Simulation summary

- K3OI (Pm-3m), at 2 GPa: r2SCAN conduction-band effective mass 0.35 m_e